Computed values

- amorphous InGaZnO4 (cooled at 3 K/ps), Ga atom (neighbours O at 1.82, 1.86 and 1.86 Å; nearest metal Zn at 2.96 Å; 2.03 Å from the defect) with the most spin in its sphere at an O vacancy holding one H (charge 0; as H on metal; the missing O was bonded to 1 In, 1 Ga and 1 Zn; nearest metals Ga at 2.0 Å, In at 2.0 Å, Zn at 2.1 Å, Zn at 2.8 Å and Ga at 3.0 Å): DFT-r2SCAN (remark: a learned potential made the glass; it may ionize in a larger cell; this form is never the stable one in HSE06) net s spin on the atom (in its PAW sphere) 0.084 electrons, net p spin on the atom (in its PAW sphere) 0.083 electrons, net d spin on the atom (in its PAW sphere) 0.006 electrons